Calculated properties

1. Zr4BaO9 [#59]: HSE06 computed smallest direct gap 6.091 eV
2. Pt3S2Te2Se2, freestanding sheet, both in-plane lattice constants changed by -1%: r2SCAN E_vac − E_CBM 4.44 eV
3. Ga3N2As [#146]: PET-OMat-S (machine-learned potential) formation enthalpy -0.17 eV/atom
4. Bi3Se4 [R-3m], +1% uniaxial strain along [0001]: TM computed electronic band gap 0.00 eV
5. Zn2BeMgSe4 [#121]: PBEsol static dielectric constant κ 9.1
6. Ca2Cu3AlGe4 [P-4m2]: PBEsol formation enthalpy -0.42 eV/atom
7. C6H3I2NSe3 [#2]: rSCAN (remark: doubtful) electron effective mass m* 1.51 m_e
8. Fe5V4Ge [#123]: LDA density of electronic states g(E) within roughly 0.2 eV on either side of the Fermi level 1.298 states/eV per atom, spin polarization P close to the Fermi level 61.39 %, largest on-site spin moment 0.986 μB